Simulation summary

Compound & Case & Functional & Remark & Result \\
\hline
InGaZnO4 (amorphous) & O atom (bonded to 1 In, 2 Ga and 1 Zn; 2.78 Å from the defect) at an O vacancy holding two H (charge +2; as one H on metal and a hydroxyl; the missing O was bonded to 2 Ga and 1 Zn; nearest metals Ga at 1.8 Å, Ga at 1.9 Å, Zn at 2.5 Å, Zn at 3.9 Å and Ga at 3.9 Å) & DFT-r2SCAN & not checked against measurements; a learned potential made the glass; without the cell's charged background, about 0.2 eV higher per unit of positive charge; with the core hole its sign may differ & initial-state oxygen 1s core-electron binding energy minus its mean value in the film without defects 0.87 eV; initial-state O 1s core-level shift (CLS) from the same atom's binding energy in the pristine structure 0.54 eV \\
amorphous phase of In-Ga-Zn-O with 2:2:1 cation stoichiometry & O atom (bonded to 2 In and 1 Zn; 2.57 Å from the defect) at interstitial H (charge -1; as H on metal; nearest metals Ga at 1.6 Å, In at 2.5 Å, Zn at 3.3 Å, Zn at 3.3 Å and In at 3.3 Å) & DFT-r2SCAN & not checked against measurements; a learned potential made the glass; usually not the lowest form at this charge; without the cell's charged background, about 0.2 eV higher per unit of positive charge; with the core hole its sign may differ & initial-state oxygen 1s core-electron binding energy minus its mean value in the film without defects -0.41 eV; initial-state O 1s core-level shift (CLS) from the same atom's binding energy in the pristine structure -0.30 eV \\
amorphous In-Ga-Zn oxide (In:Ga:Zn = 3:1:2) & O atom (neighbours Zn at 1.95 Å (which has 4 O), Ga at 1.96 Å (5 O), Zn at 1.97 Å (4 O), Zn at 2.07 Å (4 O)), defect-free, quenched sample 7 & DFT-r2SCAN & not checked against measurements; a learned potential made the glass & initial-state oxygen 1s core-electron binding energy minus its mean value in the film without defects 0.44 eV \\
amorphous In-Ga-Zn oxide (In:Ga:Zn = 2:1:1) & O atom (bonded to 2 In and 1 Ga; 2.98 Å from the defect) at an O vacancy holding one H (charge +1; as H on metal; the missing O was bonded to 2 In and 2 Zn; nearest metals Zn at 1.8 Å, Zn at 2.0 Å, In at 2.3 Å, In at 2.6 Å and Ga at 3.4 Å) & DFT-r2SCAN & not checked against measurements; a learned potential made the glass; without the cell's charged background, about 0.2 eV higher per unit of positive charge; with the core hole its sign may differ & initial-state oxygen 1s core-electron binding energy minus its mean value in the film without defects -0.01 eV; initial-state O 1s core-level shift (CLS) from the same atom's binding energy in the pristine structure 0.24 eV \\